Calculated properties

Crystal & Space group & System & Method & Remark & Result \\
\hline
ordered Ge2.5Si2.5C & P1, triclinic & V_Ge[0] (site 2 of 5), supercell size: 48 atoms, reference: pure elements & SOGGA & doubtful: it includes the strain energy of another functional's geometry & defect formation enthalpy ΔHf 0.87 eV \\
AgTiZr & P4/nmm, tetragonal & - & PET-OMat-S (machine-learned potential) & - & bulk modulus B0 98 GPa \\
Br4I2Rb2Te (101) surface & I4/m, tetragonal & 6.4-Å-thick slab & r²SCAN & - & surface energy σ 0.06 J/m^2 \\
AuNi4Tm & F-43m, cubic & Au_Tm[0], supercell size: 24 atoms & GGA-PBEsol & doubtful & net spin magnetization integrated over the cell 8.414 Bohr magnetons \\